clean Mo(110) surface, reaction Mo(CO)6 → Mo(CO)5* + CO* at a full inhibitor layer of C6H6 (bound by C6H6 → C6H5* + ½ H2; 2.6 per nm²), lateral cell area: 1.54 nm² / r2SCAN+rVV10 (remark: the inhibitors move aside, over an unknown barrier) / min of the two reacting Mo-C distances at the TS 2.17 angstrom / longer of the two reacting Mo-C distances at the TS 2.98 angstrom / reacting Mo–Mo distance in the transition state 3.02 angstrom
bare W(110), reaction Mo(CO)6 → Mo(CO)5* + CO* at a full inhibitor layer of trichloro(propyl)silane (bound by Si(nPr)Cl3 → SiC3H7* + 3 Cl*; 1.3 per nm²), 1.48 nm² cell / r2SCAN+rVV10 (remark: an unconfirmed saddle; the inhibitors move aside, over an unknown barrier) / reacting Mo–C bond distance at the saddle point 3.16 angstrom / reacting Mo–W bond distance at the saddle point 3.13 angstrom / reacting C–W bond distance at the saddle point 2.52 angstrom